Compound & Case & Method & Workfunction [eV] \\
\hline
NbW$_3$Te$_6$S$_2$ & atomically thin sheet & PBEsol & 4.95 \\